Simulation summary

| Formula | Symmetry | System | Method | Remark | Result |
|---|---|---|---|---|---|
| Mg3Y3Pd2Au | P-62m | (10-10) surface, 12.9 Å film | HSE06 | - | average DOS within approximately ±0.2 eV of the Fermi level 0.723 states/eV per atom |
| Ba₅O₄ | I4/m, tetragonal | - | AM05 | - | average DOS within approximately ±0.2 eV of the Fermi level 0.320 states/eV per atom |
| Co4Ga3Ge | P4/mmm | (110) surface, 4.0 Å film | HSE12 | - | average DOS within approximately ±0.2 eV of the Fermi level 0.127 states/eV per atom; degree of spin polarisation around EF 53.11 %; largest local spin magnetic moment μ_spin 1.819 Bohr magnetons |
| Nb₅VW₄ | P4/mmm, tetragonal | - | r²SCAN+SOC | - | average DOS within approximately ±0.2 eV of the Fermi level 0.854 states/eV per atom |
| ordered Hf₀.₆Ti₀.₄C(010) | Immm, orthorhombic | 6.8 Å film | r2SCAN | - | average DOS within approximately ±0.2 eV of the Fermi level 0.154 states/eV per atom |
| InIr | C2/m, monoclinic | - | HSE03 | - | average DOS within approximately ±0.2 eV of the Fermi level 0.432 states/eV per atom |
| AsLaNZn(11-20) | P6₃mc, hexagonal | 6.0 Å film | GAM | - | average DOS within approximately ±0.2 eV of the Fermi level 1.005 states/eV per atom |
| Cu₂LuSi₂(100) | I4/mmm, tetragonal | 7.7 Å film | PBEsol+D3 | doubtful | average DOS within approximately ±0.2 eV of the Fermi level 0.477 states/eV per atom |